DFT results

Compound	Space group	Case	Theory	Remark	Result
MoCo$_2$Al	Fm$\bar{3}$m	(110) face, 6.2 Å film	r2SCAN	-	magnetic moment per atom 0.66 μB per atom
Cu2ZnSiS2Te2	Fmm2	Bi substituting for Te, 1 in 8	LDA	doubtful: it includes the strain energy of another functional's geometry	substitution energy E$_{sub}$ 1.11 eV
Ca4H3F5	Pm	-	DD-RSH-CAM	-	computed bandgap 7.72 eV
CsAcSSe	R3m	-	HSE06	-	computed bandgap 3.56 eV
Sr$_4$RuFe$_3$O$_{12}$	P4/mmm	neutral Fe-site vacancy (site 1 of 3), 40-atom cell	HSE03	-	total spin moment per cell 24 μ_B; maximum atom-resolved spin moment 3.308 μ_B
MgSnZn$_2$O$_4$	Cm	(010) face, 6.7 Å film	HSE06	doubtful: it includes the strain energy of another functional's geometry	surface formation energy 0.40 J/m^2
Ti$_4$ZnAl$_{11}$	P4mm	-	r2SCAN	-	electronic DOS in a window of about ±0.4 eV centered on the Fermi energy 0.337 states/eV per atom
Pd7Cu2	P-31m	Zn substituting for Cu, 25% Zn	TASK	-	electronic DOS in a window of about ±0.4 eV centered on the Fermi energy 1.055 states/eV per atom
TiTaSi	I4/mmm	-	AM05	-	electronic DOS in a window of about ±0.4 eV centered on the Fermi energy 0.604 states/eV per atom
Ba$_4$Zn$_6$TlGaSn$_8$	I$\bar{4}$2m	-	PET-OMat-S (machine-learned potential)	-	compression modulus 40 GPa
Ge8Si5C3	Cm	-	r2SCAN	-	electronic DOS in a window of about ±0.4 eV centered on the Fermi energy 0.095 states/eV per atom
Ag$_4$Cu$_3$Al	R3m	-	SevenNet-0 (machine-learned potential)	-	compression modulus 98 GPa